First-principles data

Task: estimate the r²SCAN result for ThCr2Si2-type Co2LaP2.
Answer: average volume per atom 15.9 A^3/atom

Task: estimate the r²SCAN result for Ti2AlLiO6 (space group R3).
Answer: formation energy -3.17 eV/atom

Task: estimate the RPBE result for the (0 0 1) TaZrN surface (space group P4/mmm).
Answer: CO adsorption energy using the revised PBE functional of Hammer, Hansen and Nørskov -0.56 eV

Q: What does a fit to the RPA's screening (on r2SCAN's bands) give for aluminium phosphide (space group P63)?
A: The range-separation parameter μ is 1.19 Å⁻¹.

Q: What does r2SCAN+rVV10 give for Cu6C5N (space group P3m1)?
A: The ρ is 6.76 g/cm^3, the cohesive energy (E_coh) is 5.45 eV/atom and the D(E_F) is 0.241 per eV per atom.

Task: estimate the r²SCAN result for Ti2TaPtC2Bi (space group P2/m).
Answer: ρ 11.23 g/cm^3, decomposition energy ΔE_d (compound minus competing phases) 67 meV/atom, cohesive energy (E_coh) 6.54 eV/atom and D(E_F) 0.39 per eV per atom

Task: estimate the r²SCAN result for Ti24N31 (space group C2/m).
Answer: particle elongation (Gibbs–Wulff construction) 1.19, flatness of the Wulff polyhedron 9.75, area fraction of the dominant facet family in the Wulff shape 84 %, average surface energy of the equilibrium crystal shape 0.28 J m-2 and equilibrium morphology sphericity 0.42

Task: estimate the r²SCAN result for the (101) surface of Sc2SnO5 (space group Pnnm).
Answer: surface energy γ 0.95 J m-2

Q: What does HSE give for Ba6K2Ge4Te5 (space group C2)?
A: The calculated energy gap is 1.51 eV.

Q: What does r2SCAN+rVV10 give for VAg2RbO4 (space group I-42m)?
A: The energy separation to the next conduction band at the CBM is 1.20 eV, the minimum splitting between the top two valence bands near the VBM is 0.62 eV, the smallest principal effective mass of holes is 0.81 m_0, the largest principal effective mass of holes is 1.84 m_0, the magnitude of the exchange splitting of the valence band edge is 0.00 eV and the vertical energy spacing from the valence band edge to the next band below is 0.90 eV.

Task: estimate the r²SCAN result for PbWNbTi (space group P4/nmm).
Answer: net magnetization 0.00 Bohr magnetons per atom

Task: estimate the r2SCAN+U result for NbNiBa2O6 (space group Fm-3m) (remark: the magnetic order is undecided).
Answer: maximum local magnetic moment 1.38 μB, magnetic polarization J 0.09 T, Fermi-level spin polarization magnitude 100 % and energy advantage of parallel spin alignment over the best alternative arrangement 0.0 meV per magnetic atom